According to TASK on r²SCAN geometries, InAs (F-43m) with a substitutional tin concentration of 1.1×10²¹ cm⁻³ (6.25% of the indium sublattice) (periodic dopant array, charge state q = 0, cell fixed to the undoped r2SCAN+rVV10 lattice, no SOC) (remark: not checked against measurements; the sampled k-points may miss some valleys) has a height of the Fermi level above the conduction band bottom of 1.277 eV.
According to LDA, SrTiO3 (perovskite) ((110) film at +1% biaxial strain, space group Cc, pseudocubic axes a ≤ b) (remark: not checked against measurements; the cell is polar, so this may be a frozen ferroelectric's response; omits the quantum motion that keeps real SrTiO3 non-polar) has an ionic polarisation using formal charges of 9.1 μC/cm2.
At the HSE06 on r²SCAN geometries level, an O atom (neighbours Ga at 1.85 Å (which has 4 O), Ga at 1.87 Å (3 O), In at 2.19 Å (5 O); 2.65 Å from the defect) at an O vacancy (charge +1; the missing O was bonded to 3 In and 1 Ga; nearest metals Ga at 1.8 Å, In at 2.4 Å, In at 2.5 Å, In at 2.6 Å and Zn at 3.0 Å) in In-Ga-Zn oxide (amorphous, 1:3:2 metal atomic ratio) (remark: a learned potential made the glass; this form is never the stable one in HSE06) shows an integrated s spin density within the atom's PAW sphere of 0.008 electrons and a p-orbital spin population in the atom's PAW sphere of 0.042 electrons.
At the RPBE on r²SCAN geometries level, vacancy-mediated tungsten diffusion in VN [P-6m2] (on the V sublattice, in a pair with one V vacancy) (remark: not checked against measurements) shows a binding energy of the solute–vacancy pair (positive values mean binding) of 0.46 eV.